Calculated properties

According to PBEsol ΔSCF on r²SCAN+rVV10 geometries, a surface Hf atom (bonded to 6 O, and to Br of the adsorbate; 1.8 Å below the adsorbate-free surface's top heavy atom) beside the adsorbed product of the step O-HfBr3* + H2O → O-HfBr2(OH)* + HBr (earlier: HfBr4 binds at O-H and loses Br as HBr) on hydroxylated m-HfO₂(-111) with terminal and bridging OH coverages of 2.3 and 2.3 nm⁻² (adsorption density 0.76 nm⁻²) (remark: its lab check passed, but had no case like this; the product may have lower forms; less sure for a transition metal in a compound) has a ΔBE(Hf 4f7/2) vs. the substrate peak of 0.10 eV.